Computed values

Ga₂IrO₆ (gallium iridium oxide) [P312, trigonal] / r²SCAN / net magnetization 0.00 μB per atom
La₄NiTi₂N₇ (lanthanum nickel titanium nitride) [P4₂/mmc, tetragonal] / PBEsol / density 6.50 g/cm³ / energy relative to competing phases -17 meV/atom / DOS at EF 0.21 per eV per atom
Mn₆Cu₂Ga intermetallic [I4/mmm, tetragonal] / r²SCAN / density 7.07 g/cm³ / energy relative to competing phases 9 meV/atom / crystal binding energy relative to isolated atoms 3.47 eV atom⁻¹ / DOS at EF 0.26 per eV per atom
Zr7CN8 [P-1] / HSE06 / theoretical direct band gap 1.34 eV
BiCu₃SnS₄ (bismuth copper tin sulfide) [P1, triclinic] / r²SCAN+rVV10 / atomic volume 21.1 Å³ per atom
S₅SiSr₂Zn [P2₁/c, monoclinic] / r²SCAN / formation energy per atom -1.58 eV atom⁻¹
iron trifluoride [Fd3̄m, cubic] / r²SCAN+U / maximum local moment m_max 4.10 μ_B / μ0M 0.00 T / lowest energy among non-FM spin configurations, referenced to FM -84 meV per magnetic atom [expt.: ordered moment 3.32 μB (pyrochlore, for Fe, neutron diffraction); FeF3 (R-3c): saturation magnetisation 0.004 T (300 K, weak ferromagnetic moment)]
NaRuAlH6 [F-43m] / r²SCAN / atomic volume 9.0 Å³ per atom
Mg₅N₂Te₂ [P4/mmm, tetragonal] / r²SCAN+rVV10 / formation energy per atom -0.89 eV atom⁻¹
NiFeCrS₄ (nickel iron chromium sulfide) [Imma, orthorhombic] / r²SCAN / density 4.11 g/cm³ / energy relative to competing phases -13 meV/atom / crystal binding energy relative to isolated atoms 4.24 eV atom⁻¹
AsO₄V [I4₁md, tetragonal] / r²SCAN+U / maximum local moment m_max 1.45 μ_B / μ0M 0.00 T / lowest energy among non-FM spin configurations, referenced to FM -6 meV per magnetic atom
Li₂CrVO₄ (lithium chromium vanadium oxide) [P4₁22, tetragonal] / r²SCAN+U / density 4.26 g/cm³ / energy relative to competing phases 5 meV/atom